Simulation summary

When CrSnTe3 (space group P21/m) is calculated with r²SCAN+rVV10, the shortest Cr–Te bond length is 2.74 Å and the shortest Sn–Te bond length is 2.88 Å.
When Br6KLiNp (space group P-31c, #163) is calculated with r²SCAN+U, the shortest Li–Br bond length is 2.77 Å, the shortest Np–Br bond length is 2.78 Å and the shortest K–Br bond length is 3.29 Å.
When CoGaLa (space group Pnma, #62) is calculated with r²SCAN, the shortest Co–Ga bond length is 2.49 Å and the shortest La–Co bond length is 2.95 Å.
We ran r²SCAN on GaPt3Zn2 (space group Cmmm, #65) and found that its shortest Pt–Ga bond length is 2.65 Å and its shortest Pt–Zn bond length is 2.66 Å.
We ran r²SCAN on SrZn (space group Pm-3m) and found that its shortest Sr–Zn bond length is 3.36 Å.
We ran r²SCAN+rVV10 on Na2(NH3)3BC3N3 (space group Cmc21) and found that its shortest N–H bond length is 1.02 Å, its shortest C–N bond length is 1.17 Å, its shortest B–C bond length is 1.50 Å and its shortest Na–N bond length is 2.39 Å.
When GeHfV (space group P4/nmm, #129) is calculated with r²SCAN, the shortest V–Ge bond length is 2.59 Å and the shortest Hf–Ge bond length is 2.73 Å.
When TiNb2Se4S2 (space group R3m) is calculated with r²SCAN+rVV10, the shortest Ti–S bond length is 2.47 Å and the shortest Nb–Se bond length is 2.60 Å.
We ran r²SCAN on Sc3MgCo2 (space group P4/mmm) and found that its shortest Sc–Co bond length is 2.68 Å and its shortest Mg–Mg distance is 3.17 Å.
We ran r²SCAN on W2Ru5GaB2 (space group P4/mbm) and found that its shortest Ru–B bond length is 2.13 Å, its shortest Ru–Ga bond length is 2.55 Å and its shortest W–B bond length is 2.57 Å.
When Ag3Y4Zn (space group P4/mmm, #123) is calculated with r²SCAN, the shortest Y–Zn bond length is 3.09 Å and the shortest Y–Ag bond length is 3.14 Å.
We ran r²SCAN+rVV10 on Bi2La5Si2 (space group Cmce, #64) and found that its shortest Si–Si distance is 2.54 Å, its shortest La–Si bond length is 3.19 Å and its shortest La–Bi bond length is 3.33 Å.